{"formula": "PtNiSi2 (100)", "sg": "Pmn21", "case": "film 3.5 angstroms in thickness", "xc": "r2SCAN+rVV10", "work function φ [eV]": 4.64}
{"formula": "TiSnS3Se", "sg": "P3m1", "case": "In(Ti) center (next to 3 S and 3 Se), 1 of 6 replaced", "xc": "r2SCAN+D3(BJ)", "calculated energy gap between occupied and unoccupied states [eV]": 0.000}
{"formula": "thortveitite-type In2Ge2O7", "sg": "C2/m", "case": "(110) surface, 10.6 Å film", "xc": "DFT-PBE", "surface energy σ [J/m^2]": 0.74}
{"formula": "ordered W0.5Mo0.5SeTe", "sg": "P-6m2", "case": "Bi(Te) center, 1 of 8 replaced", "xc": "DFT-PBEsol", "remark": "doubtful: it includes the strain energy of another functional's geometry", "ΔE_sub [eV]": 1.24}
{"formula": "Na2PtO2", "sg": "Immm", "case": "neutral Na vacancy, under -1.2% of biaxial strain in the (001) plane, 35-atom cell, from the pure elements", "xc": "DFT-PBE", "defect formation energy [eV]": 1.69}
{"formula": "gold (Au)", "case": "(111) slab, film 9.4 angstroms in thickness", "experiment": "Au (Fm-3m): mean surface energy 1.41 J/m² (near melting point)", "xc": "r2SCAN+D3(BJ)", "remark": "doubtful: it includes the strain energy of another functional's geometry", "surface energy σ [J/m^2]": 1.26}
{"formula": "In2B2AlSb5", "sg": "C2221", "xc": "DFT-r2SCAN", "ΔEf [eV/atom]": 0.19}
{"formula": "ordered Mg0.5Zn0.5O (11-20)", "sg": "P3m1", "case": "film 9.9 angstroms in thickness", "xc": "HSE06@PBE", "IP [eV]": 7.26}
{"formula": "CdCl2-type cadmium bromide", "case": "freestanding sheet, 2 ML", "xc": "DFT-HSE06", "electron affinity (EA) [eV]": 3.75}
{"formula": "ordered Hf0.25Zr0.5Ti0.25S2", "sg": "Amm2", "case": "freestanding sheet, 1-layer slab", "xc": "PBE+D3(BJ)", "cleavage energy Ecl [J/m^2]": 0.37}
{"formula": "BiGaTa2Se8", "sg": "P2", "case": "freestanding sheet, 2 ML", "xc": "PBE+D3(BJ)", "electron affinity (EA) [eV]": 4.82}
{"formula": "ordered ZnS0.5Se0.5 (11-20)", "sg": "R3m", "case": "film 5.8 angstroms in thickness", "xc": "r2SCAN+rVV10", "electron affinity (EA) [eV]": 3.56}
{"formula": "rutile hafnium oxide", "case": "N(O) center, 25% N-doped", "xc": "DFT-r2SCAN", "cell spin magnetic moment [Bohr magnetons]": 1, "largest on-site spin moment [Bohr magnetons]": 0.290}
{"formula": "SnSi2Ge3", "sg": "P3m1", "case": "V substituting for Sn, 1 in 4", "xc": "DFT-PBEsol", "density of states within about 0.4 eV of the Fermi energy [states/eV per atom]": 0.197, "DOS spin polarization near EF [%]": 40.51, "cell spin magnetic moment [Bohr magnetons]": 1.352, "largest on-site spin moment [Bohr magnetons]": 1.420}
{"formula": "HfTiO4", "sg": "I-4m2", "case": "(100) surface, 9.7 Å film", "xc": "DFT-HSE06", "electron affinity (EA) [eV]": 3.60}
{"formula": "VTi3Si4", "sg": "Pmmm", "case": "Zr(Ti) center (site 3 of 3), 1 of 12 replaced", "xc": "DFT-PBEsol", "density of states within about 0.4 eV of the Fermi energy [states/eV per atom]": 0.643}
{"formula": "ordered Ge0.5Si2.5N4", "sg": "I-4", "case": "neutral Ge(Si) center (site 2 of 2), 28-atom simulation cell", "xc": "HSE06@PBE", "calculated largest gap near EF [eV]": 4.906, "calculated energy gap between occupied and unoccupied states [eV]": 4.906}
{"formula": "NaLiS2", "sg": "C2/m", "case": "(010) surface, 4.6 Å film", "xc": "PET-OMat-S (machine-learned potential)", "surface energy σ [J/m^2]": 0.33}
{"formula": "platinum ditelluride (PtTe2)", "sg": "P-3m1", "case": "(10-10) slab, film 3.5 angstroms in thickness", "xc": "DFT-PBEsol", "IP [eV]": 4.67}
{"formula": "TiSiC2", "sg": "P3m1", "case": "(11-20) surface, 4.8 Å film", "xc": "DFT-r2SCAN", "IP [eV]": 4.24}
{"formula": "BaAlSi", "sg": "P-6m2", "case": "Ca(Ba) center, 1 of 8 replaced", "xc": "optB88-vdW", "density of states within about 0.4 eV of the Fermi energy [states/eV per atom]": 0.487}
{"formula": "Ni6Al5In4", "sg": "R3", "xc": "DFT-PBEsol", "calculated Eg [eV]": 0.00}
{"formula": "B20 chromium monosilicide (001)", "case": "film 9.1 angstroms in thickness", "xc": "DFT-r2SCAN", "remark": "doubtful", "density of states within about 0.2 eV of the Fermi energy [states/eV per atom]": 0.894}
{"formula": "SnPb3Se4", "sg": "Pm-3m", "case": "neutral Sn(Se) center (next to 4 Pb and 2 Sn), supercell size: 32 atoms, reference: pure elements", "xc": "DFT-PBEsol", "defect formation energy [eV]": 2.15}